Within DFT (r2SCAN), LaPdPtSi2 in P4/nmm is found to have an average volume of lanthanum atoms by Bader partitioning of 20.3 Å³, an average volume of palladium atoms by Bader partitioning of 19.6 Å³, an average volume of platinum atoms by Bader partitioning of 24.3 Å³ and an average volume of silicon atoms by Bader partitioning of 13.7 Å³.
intermetallic TaNb6Ru5 in Cmmm was studied in DFT (r2SCAN), where its average volume of tantalum atoms by Bader partitioning equals 16.7 Å³, its average volume of niobium atoms by Bader partitioning equals 13.8 Å³ and its average volume of ruthenium atoms by Bader partitioning equals 18.7 Å³.
Ra2PbF6 in Immm was studied in DFT (r2SCAN), where its average volume of radium atoms by Bader partitioning equals 27.9 Å³, its average volume of lead atoms by Bader partitioning equals 21.8 Å³ and its average volume of fluorine atoms by Bader partitioning equals 16.3 Å³.
ZrTi5Rh6 in Cmmm was studied in DFT (r2SCAN), where its average volume of zirconium atoms by Bader partitioning equals 13.4 Å³, its average volume of titanium atoms by Bader partitioning equals 9.8 Å³ and its average volume of rhodium atoms by Bader partitioning equals 20.2 Å³.
ScMg2Au3 in P4/mmm was studied in DFT (r2SCAN), where its average volume of scandium atoms by Bader partitioning equals 10.7 Å³, its average volume of magnesium atoms by Bader partitioning equals 5.8 Å³ and its average volume of gold atoms by Bader partitioning equals 28.8 Å³.
Within DFT (r2SCAN), chromium cobalt nitride (Cr3CoN) in Cmcm is found to have an average volume of chromium atoms by Bader partitioning of 10.5 Å³, an average volume of cobalt atoms by Bader partitioning of 14.4 Å³ and an average volume of nitrogen atoms by Bader partitioning of 9.2 Å³.
Within DFT (r2SCAN), Mg2Ni2Zn in P4/mbm is found to have an average volume of magnesium atoms by Bader partitioning of 6.1 Å³, an average volume of nickel atoms by Bader partitioning of 21.5 Å³ and an average volume of zinc atoms by Bader partitioning of 18.6 Å³.
BaIrO3 in P63/mmc was studied in DFT (r2SCAN), where its average volume of barium atoms by Bader partitioning equals 23.3 Å³, its average volume of iridium atoms by Bader partitioning equals 11.8 Å³ and its average volume of oxygen atoms by Bader partitioning equals 12.7 Å³.
intermetallic Sr2Ca2Pt3 in R-3m was studied in DFT (r2SCAN), where its average volume of strontium atoms by Bader partitioning equals 21.5 Å³, its average volume of calcium atoms by Bader partitioning equals 13.7 Å³ and its average volume of platinum atoms by Bader partitioning equals 37.0 Å³.
Within DFT (r2SCAN), intermetallic Nb6CoRu5 in C2/m is found to have an average volume of niobium atoms by Bader partitioning of 13.5 Å³, an average volume of cobalt atoms by Bader partitioning of 14.1 Å³ and an average volume of ruthenium atoms by Bader partitioning of 18.4 Å³.
Cu2AuZnAl in P21/m was studied in DFT (r2SCAN), where its average volume of copper atoms by Bader partitioning equals 13.7 Å³, its average volume of gold atoms by Bader partitioning equals 25.7 Å³, its average volume of zinc atoms by Bader partitioning equals 13.9 Å³ and its average volume of aluminum atoms by Bader partitioning equals 8.1 Å³.
Within DFT (r2SCAN), lanthanum aluminum germanide (La2AlGe) in Amm2 is found to have an average volume of lanthanum atoms by Bader partitioning of 27.0 Å³, an average volume of aluminum atoms by Bader partitioning of 25.0 Å³ and an average volume of germanium atoms by Bader partitioning of 33.9 Å³.
(NH4)2VO(P2O7) in P4bm was studied in r2SCAN+U+rVV10, where its average volume of nitrogen atoms by Bader partitioning equals 14.8 Å³, its average volume of hydrogen atoms by Bader partitioning equals 2.5 Å³, its average volume of vanadium atoms by Bader partitioning equals 8.3 Å³, its average volume of phosphorus atoms by Bader partitioning equals 2.9 Å³ and its average volume of oxygen atoms by Bader partitioning equals 16.3 Å³.
intermetallic CaYAg4 in Cmmm was studied in DFT (r2SCAN), where its average volume of calcium atoms by Bader partitioning equals 13.3 Å³, its average volume of yttrium atoms by Bader partitioning equals 16.3 Å³ and its average volume of silver atoms by Bader partitioning equals 24.7 Å³.
intermetallic Y2Rh5Ga2Bi in P4/mbm was studied in DFT (r2SCAN), where its average volume of yttrium atoms by Bader partitioning equals 14.5 Å³, its average volume of rhodium atoms by Bader partitioning equals 19.8 Å³, its average volume of gallium atoms by Bader partitioning equals 12.3 Å³ and its average volume of bismuth atoms by Bader partitioning equals 21.9 Å³.
Cu5Ge2S7 in C2 was studied in DFT (r2SCAN), where its average volume of copper atoms by Bader partitioning equals 13.3 Å³, its average volume of germanium atoms by Bader partitioning equals 13.5 Å³ and its average volume of sulfur atoms by Bader partitioning equals 22.8 Å³.
Within DFT (r2SCAN), CaNi2GeSi in I4mm is found to have an average volume of calcium atoms by Bader partitioning of 12.8 Å³, an average volume of nickel atoms by Bader partitioning of 14.7 Å³, an average volume of germanium atoms by Bader partitioning of 19.5 Å³ and an average volume of silicon atoms by Bader partitioning of 16.9 Å³.
Within DFT (r2SCAN), PdSeO4 in C2/c is found to have an average volume of palladium atoms by Bader partitioning of 18.9 Å³, an average volume of selenium atoms by Bader partitioning of 8.2 Å³ and an average volume of oxygen atoms by Bader partitioning of 15.7 Å³.
Within DFT (r2SCAN), alpha-Ga2O3 in R-3c is found to have an average volume of gallium atoms by Bader partitioning of 7.1 Å³ and an average volume of oxygen atoms by Bader partitioning of 11.3 Å³.
Within DFT (r2SCAN), sodium actinium beryllium hydride (NaAcBe2H8) in P-3 is found to have an average volume of sodium atoms by Bader partitioning of 10.3 Å³, an average volume of actinium atoms by Bader partitioning of 23.3 Å³, an average volume of beryllium atoms by Bader partitioning of 2.2 Å³ and an average volume of hydrogen atoms by Bader partitioning of 12.7 Å³.
Within DFT (r2SCAN), calcium copper silicide (CaCu4Si2) in Cmmm is found to have an average volume of calcium atoms by Bader partitioning of 12.8 Å³, an average volume of copper atoms by Bader partitioning of 13.8 Å³ and an average volume of silicon atoms by Bader partitioning of 17.8 Å³.
Within DFT (r2SCAN), scandium platinum silicide (Sc2Pt5Si3) in Cmc2_1 is found to have an average volume of scandium atoms by Bader partitioning of 10.3 Å³, an average volume of platinum atoms by Bader partitioning of 21.2 Å³ and an average volume of silicon atoms by Bader partitioning of 10.4 Å³.
Within r2SCAN+rVV10, C13H14FNO7S in P2_1 is found to have an average volume of carbon atoms by Bader partitioning of 9.4 Å³, an average volume of hydrogen atoms by Bader partitioning of 4.0 Å³, an average volume of oxygen atoms by Bader partitioning of 17.0 Å³, an average volume of nitrogen atoms by Bader partitioning of 13.3 Å³, an average volume of sulfur atoms by Bader partitioning of 5.2 Å³ and an average volume of fluorine atoms by Bader partitioning of 16.3 Å³.
Within DFT (r2SCAN), Mg2Sc3TiS8 in R-3m is found to have an average volume of magnesium atoms by Bader partitioning of 6.5 Å³, an average volume of scandium atoms by Bader partitioning of 10.0 Å³, an average volume of titanium atoms by Bader partitioning of 10.0 Å³ and an average volume of sulfur atoms by Bader partitioning of 30.5 Å³.